Simulation summary

monoclinic Sc$_2$CoGe$_2$ (C2/m, monoclinic)
functional: r2SCAN
ρλ product along the least favorable axis: 53.7 ×10⁻¹⁶ Ω m²

rhombohedral FeF3 (R-3c)
functional: r2SCAN+U shifted to the HSE06 gap
zero-frequency electronic refractive index: 1.58
optical dielectric constant: 2.49
589 nm refractive index: 1.60
Δn (long-wavelength limit): 0.007
optical birefringence at 589 nm: 0.008
Abbe no.: 32
experimental value: refractive index 1.54 (rhombohedral, single crystal, at 525 nm)

monoclinic C$_{11}$H$_{14}$Cl$_3$NO$_6$ (P2$_1$, monoclinic)
functional: r2SCAN+rVV10
convex hull distance ΔE$_{hull}$: 318 meV atom⁻¹
crystal binding energy relative to isolated atoms: 4.48 eV per atom
theoretical density: 1.70 g/cm3

La4YMg2 (R-3m)
functional: r2SCAN
electronic density of states at the Fermi level N(E$_F$): 1.11 per eV per atom

triclinic C$_{10}$H$_{28}$Cl$_2$N$_2$O$_2$S$_2$ (P$\bar{1}$, triclinic)
functional: r2SCAN+rVV10
Cl-site V$_{zz}$: 2.72 ×10²¹ V/m²
EFG asymmetry parameter η at the Cl site: 0.45
size of the Cl NMR quadrupolar coupling C$_Q$: 5.37 MHz
highest zero-field quadrupole resonance frequency of the Cl nuclei: 2.77 MHz

rhombohedral Sc$_8$P$_3$OS$_3$ (R$\bar{3}$m, rhombohedral)
functional: r2SCAN
ρλ product along the least favorable axis: 32.3 ×10⁻¹⁶ Ω m²

orthorhombic Sr$_2$MgHfS$_5$ (Cmc2$_1$, orthorhombic)
functional: r2SCAN
electron m* (∥ a): 0.23 m_e
electron effective mass along c: 1.3 m_e
electron effective mass m$_e$* along the b direction: 4.8 m_e

Ba6Y2PtRu3O18 (P3m1)
functional: r2SCAN
Bader volume averaged over Ba sites: 23.0 Å³
Bader volume averaged over Y sites: 11.6 Å³
Bader volume averaged over Pt sites: 11.9 Å³
Bader volume averaged over Ru sites: 9.8 Å³
Bader volume averaged over O sites: 13.2 Å³

La4BiSeS2 (P2/m)
functional: r2SCAN+rVV10
Bader volume averaged over La sites: 23.6 Å³
Bader volume averaged over Bi sites: 42.4 Å³
Bader volume averaged over Se sites: 34.1 Å³
Bader volume averaged over S sites: 29.1 Å³

monoclinic Ag$_3$ReBr$_7$ (Cm, monoclinic)
functional: r2SCAN+rVV10
formation energy: -0.38 eV per atom

tetragonal CrAl$_4$ (I4/m, tetragonal)
functional: r2SCAN
d$_{NN}$(Al–Al): 2.70 Å
nearest-neighbour Cr–Al distance: 2.74 Å

orthorhombic Ag$_4$BrCl$_2$F (Pmn2$_1$, orthorhombic)
functional: r2SCAN+SOC
valence-band spin splitting Δ$_v$: 0.00 meV
spin-orbit-induced spin splitting in the conduction band: 0.00 meV

tetragonal SrAu$_4$Ga$_8$Si (P4mm, tetragonal)
functional: r2SCAN
modulus of rigidity (G): 22.1 GPa
modulus of elasticity: 60.8 GPa
Poisson's ratio: 0.38
theoretical density: 8.92 g/cm3
bulk modulus B: 83.3 GPa
universal anisotropy: 0.55

cubic LiLuPtPb (F$\bar{4}$3m, cubic)
functional: r2SCAN
lightness (L*): 76
colour parameter a*: 3
CIELAB yellow-blue coordinate b*: -10
CIE 1976 a,b chroma: 10

trigonal RaFeOsO$_6$ (P312, trigonal)
functional: r2SCAN+U shifted to the HSE06 gap
theoretical excess of the optical onset over the energy gap: 0.01 eV
absorption threshold for vertical transitions at α = 10 μm⁻¹: 2.45 eV
α at 589 nm (direct transitions only): 3.4 per μm
ideal PCE at 0.5 μm absorber thickness (direct transitions only): 29.9 %

rhombohedral BaPd$_2$In (R$\bar{3}$m, rhombohedral)
functional: r2SCAN
K$_0$: 53 GPa

C13H13AgN4O4S (P-1)
functional: r2SCAN+rVV10
electron density-of-states effective mass: 16 m_e
effective density of states for electrons at room temperature: 1.6e+21 cm^-3
energy offset of the second conduction band from the first: 0.01 eV
hole effective mass m$_h$*: 14 m_e
m$_h$* (DOS): 7.4 m_e
effective DOS N$_v$ (T = 300 K): 5e+20 cm^-3

orthorhombic Sr$_2$RhPdGa$_4$ (Amm2, orthorhombic)
functional: r2SCAN
modulus of rigidity (G): 27.7 GPa
modulus of elasticity: 71.9 GPa
Poisson's ratio: 0.30
theoretical density: 6.40 g/cm3
bulk modulus B: 56.2 GPa
universal anisotropy: 0.84

NiW3(PO4)6 (P1)
functional: r2SCAN+U
mean net atomic charge of Ni from Bader analysis: 1.51 e
mean net atomic charge of W from Bader analysis: 3.15 e
mean net atomic charge of P from Bader analysis: 3.90 e
mean net atomic charge of O from Bader analysis: -1.43 e

triclinic C$_{24}$H$_{30}$N$_4$O$_6$P$_2$ (P$\bar{1}$, triclinic)
functional: r2SCAN+SOC
valence-band spin splitting Δ$_v$: 0.00 meV
valence-band spin-splitting coefficient α: 0.00 eV Å
spin-orbit-induced spin splitting in the conduction band: 0.00 meV
conduction-band spin-splitting constant α: 0.00 eV Å

tetragonal Cs$_2$PtH$_4$ (P4$_2$/mnm, tetragonal)
functional: r2SCAN shifted to the HSE06 gap
absorption threshold for vertical transitions at α = 1 μm⁻¹: 4.44 eV
theoretical excess of the optical onset over the energy gap: 0.05 eV
absorption threshold for vertical transitions at α = 10 μm⁻¹: 4.52 eV
α at 589 nm (direct transitions only): 0.00 per μm
ideal PCE at 0.5 μm absorber thickness (direct transitions only): 0.0 %

rhombohedral La$_6$CoPdPt$_2$ (R3, rhombohedral)
functional: r2SCAN
Bader volume averaged over La sites: 29.0 Å³
Bader volume averaged over Co sites: 25.7 Å³
Bader volume averaged over Pd sites: 31.3 Å³
Bader volume averaged over Pt sites: 33.1 Å³

tetragonal Co$_5$Ge$_7$ (I4mm, tetragonal)
functional: r2SCAN
Bader volume averaged over Co sites: 11.7 Å³
Bader volume averaged over Ge sites: 15.0 Å³

orthorhombic HfNbCr (Imma, orthorhombic)
functional: r2SCAN
Hf 5d partial density of states at the Fermi level per eV per Hf atom: 0.88
Nb 4d partial density of states at the Fermi level per eV per Nb atom: 0.66
Cr 3d partial density of states at the Fermi level per eV per Cr atom: 0.65

cubic (NH$_4$)$_2$PtI$_6$ (Fm$\bar{3}$m, cubic)
functional: r2SCAN+rVV10
convex hull distance ΔE$_{hull}$: 0.0 meV atom⁻¹
crystal binding energy relative to isolated atoms: 2.94 eV per atom
theoretical density: 4.81 g/cm3
ΔH$_f$ (incl. SOC): -0.397 eV per atom
experimental value: density 4.61 g/cm³ (298 K)

Ca3GaAlGe2 (Imm2)
functional: r2SCAN
C$_{abs}$/V of a small sphere in water (400–700 nm): 11 μm²/μm³
C$_{abs}$/V of a small sphere in water (700–1350 nm): 5.1 μm²/μm³

triclinic Cs$_2$CdCr$_4$O$_{14}$·2H$_2$O (P$\bar{1}$, triclinic)
functional: r2SCAN
C$_{24}$: -0.2 GPa
C$_{25}$: 0.7 GPa
C$_{26}$: -0.5 GPa
C$_{34}$: 4.2 GPa
C$_{35}$: -2.0 GPa
C$_{36}$: 0.1 GPa

orthorhombic Rb$_2$TlMoBr$_6$ (Pmmn, orthorhombic)
functional: r2SCAN+U+rVV10
nearest-neighbour Mo–Br distance: 2.61 Å
nearest-neighbour Tl–Br distance: 3.13 Å
nearest-neighbour Rb–Br distance: 3.48 Å

monoclinic Ag$_2$Ga$_3$ (C2/c, monoclinic)
functional: r2SCAN
electronic density of states at the Fermi level N(E$_F$): 0.30 per eV per atom

orthorhombic Rh$_2$ZnGa (Pmma, orthorhombic)
functional: r2SCAN
Zn-site V$_{zz}$: 0.93 ×10²¹ V/m²
EFG asymmetry parameter η at the Zn site: 0.22
size of the Zn NMR quadrupolar coupling C$_Q$: 2.73 MHz
highest zero-field quadrupole resonance frequency of the Zn nuclei: 0.812 MHz
Ga-site V$_{zz}$: -1.33 ×10²¹ V/m²
EFG asymmetry parameter η at the Ga site: 0.32

Ca4TaN4 (P-1)
functional: r2SCAN
C$_{24}$: 6.2 GPa
C$_{25}$: 7.6 GPa
C$_{26}$: 3.7 GPa
C$_{34}$: -12.7 GPa
C$_{35}$: 4.1 GPa
C$_{36}$: 16.5 GPa

rhombohedral NaDySeS (R3m, rhombohedral)
functional: r2SCAN
electron density-of-states effective mass: 1.4 m_e
effective density of states for electrons at room temperature: 4.1e+19 cm^-3
energy offset of the second conduction band from the first: 2.46 eV
hole effective mass m$_h$*: 0.84 m_e
m$_h$* (DOS): 1.7 m_e
effective DOS N$_v$ (T = 300 K): 5.6e+19 cm^-3